Simulation summary

Formula	Space group	Method	Remark	Result	observed
Ni3Ga2Ge	P-6m2	the RPA on formation and cohesion (on r2SCAN's orbitals)	-	compound formation energy from RPA total energies -0.36 eV/atom; RPA atomization energy per atom 4.04 eV/atom	-
indium monotelluride-I	-	the RPA on formation and cohesion (on r2SCAN's orbitals)	-	compound formation energy from RPA total energies -0.38 eV/atom; RPA atomization energy per atom 2.73 eV/atom	formation enthalpy = -17.2 kcal/mol, or -0.373 eV/atom (298 K)
thoreaulite (Ta2SnO6)	-	the RPA on formation and cohesion (on r2SCAN's orbitals)	from white Sn	compound formation energy from RPA total energies -2.69 eV/atom	-
monoclinic zirconium(IV) nitride	C2/m	the RPA on formation and cohesion (on r2SCAN's orbitals)	from hcp Zr	compound formation energy from RPA total energies -1.63 eV/atom	-
tetragonal BiPt4Pd4	I4/mmm	the RPA on formation and cohesion (on r2SCAN's orbitals)	-	compound formation energy from RPA total energies -0.14 eV/atom; RPA atomization energy per atom 4.49 eV/atom	-
ReOs3Ir3	P63/m	the RPA on formation and cohesion (on r2SCAN's orbitals)	-	compound formation energy from RPA total energies -0.10 eV/atom; RPA atomization energy per atom 8.05 eV/atom	-
rock-salt titanium nitride	Fm-3m	the RPA on formation and cohesion (on r2SCAN's orbitals)	from hcp Ti	compound formation energy from RPA total energies -1.76 eV/atom	formation enthalpy = -338 kJ/mol (fcc)
TaNi6Te2	I4mm	the RPA on formation and cohesion (on r2SCAN's orbitals)	-	compound formation energy from RPA total energies -0.21 eV/atom; RPA atomization energy per atom 4.43 eV/atom	-